Computed values

compound & symmetry & system & method & remark & substitution energy [eV] \\
\hline
ZrSnSe3Te & P3m1 & Bi substituting for Sn, 1 in 4 & r2SCAN meta-GGA & doubtful: it includes the strain energy of another functional's geometry & 0.83 \\
trigonal tellurium & P3$_2$21 & substitutional I, 1-in-27 replacement & MACE-MPA-0 (machine-learned potential) & doubtful & -0.58 \\
niobium(III) nitride & P$\bar{3}$m1 & Cl atom occupying a N lattice site, 1-in-18 replacement & r2SCAN meta-GGA & - & 3.33 \\
ThRu$_2$Ge$_2$ & I4/mmm & As atom occupying a Ge lattice site, 1-in-10 replacement & PET-MAD-S 1.6 (machine-learned potential) & - & -0.30 \\